Computed values

According to DFT-r2SCAN, the (100) surface of Sr8RhSi2O14 (C2) (ending in O over O and Sr) has a surface energy σ of 1.03 J/m².
According to DFT-r2SCAN, the (001) surface of Ba2HfO4 (I4/mmm) (ending in O over Ba) has a surface energy σ of 0.59 J/m².
According to r2SCAN+U, the (001) surface of Mn(SeO3)2 (P21/c) (ending in half a plane of Mn over O) has a surface energy σ of 0.76 J/m².
According to DFT-r2SCAN, Mn5Si3-type Ti5Si3(10-11) (outermost layer a half-occupied layer of Ti, subsurface Si) has a surface energy σ of 2.36 J/m².
At the r2SCAN+rVV10 level, CaY4Bi5(011) (Immm) (outermost layer a half-occupied layer of Ca, subsurface Bi) shows a surface energy σ of 0.85 J/m².
At the r2SCAN+rVV10 level, Y2CoC(001) (Immm) (outermost layer Y, subsurface CoC) shows a surface energy σ of 0.97 J/m².
According to DFT-r2SCAN, L12 NbRu3(110) (outermost layer a half-occupied layer of Ru, subsurface NbRu) has a surface energy σ of 2.71 J/m².
At the DFT-r2SCAN level, Sc4RuPt3(104) (P4/mmm) (outermost layer Sc4RuPt3, subsurface Sc4RuPt3) shows a surface energy σ of 1.51 J/m².
At the DFT-r2SCAN level, Chevrel-phase LaMo6Se8(10-11) (outermost layer a half-occupied layer of La, subsurface Se) shows a surface energy σ of 0.53 J/m².
According to DFT-r2SCAN, Au2InSn(001) (Pmmn) (outermost layer Sn, subsurface 2 Au) has a surface energy σ of 0.71 J/m².
According to DFT-r2SCAN, the (101) surface of Zr5TiZn4 (P4/mmm) (ending in ZrZn over ZrZn and ZrTi) has a surface energy σ of 1.92 J/m².
According to DFT-r2SCAN, the (010) surface of Y3Ni4Al2 (C2/m) (ending in Y3Ni4Al2 over Y3Ni4Al2) has a surface energy σ of 1.65 J/m².
At the DFT-r2SCAN level, LaNi2Rh3(0001) (P6/mmm) (outermost layer a half-occupied layer of LaNi2, subsurface 3 Rh) shows a surface energy σ of 2.26 J/m².
At the DFT-r2SCAN level, SrIrIn4(101) (Pmma) (outermost layer a half-occupied layer of In, subsurface Sr) shows a surface energy σ of 0.89 J/m².
According to DFT-r2SCAN, NdCuW2O8(001) (P-1) (outermost layer a half-occupied layer of Cu, subsurface O) has a surface energy σ of 0.61 J/m².
According to DFT-r2SCAN, NdZn2(011) (Imma) (outermost layer NdZn, subsurface Zn) has a surface energy σ of 0.88 J/m².
At the DFT-r2SCAN level, Ni3Pt(001) (Pmmm) (outermost layer a half-occupied layer of Ni, subsurface Ni and Pt) shows a surface energy σ of 2.42 J/m².
According to r2SCAN+rVV10, Y6GaBi2(10-10) (P-62m) (outermost layer Y, subsurface Bi) has a surface energy σ of 1.06 J/m².
According to DFT-r2SCAN, orthorhombic NiSe2(110) (outermost layer Se, subsurface Se and 2 Ni) has a surface energy σ of 0.72 J/m².
At the DFT-r2SCAN level, Y4Co2InGe4(201) (C2/m) (outermost layer Y, subsurface Ge) shows a surface energy σ of 1.22 J/m².
At the r2SCAN+rVV10 level, InGeS3(2-1-15) (P-31m) (outermost layer Ge0.5S1.5 (out of InGeS3), subsurface InGe0.5S1.5 (out of InGeS3) and InGeS3) shows a surface energy σ of 0.32 J/m².
According to DFT-r2SCAN, La3Ti2O7(001) (I4/mmm) (outermost layer O, subsurface La) has a surface energy σ of 1.24 J/m².
According to DFT-r2SCAN, cubic antiperovskite Ca3GeO(100) (outermost layer a half-occupied layer of Ca2O, subsurface CaGe) (remark: The ionisation energy lies outside the usual range, so it may be wrong) has a surface energy σ of 1.01 J/m².
At the DFT-r2SCAN level, LaSeF(10-11) (P63/mmc) (outermost layer a half-occupied layer of Se, subsurface F) shows a surface energy σ of 0.69 J/m².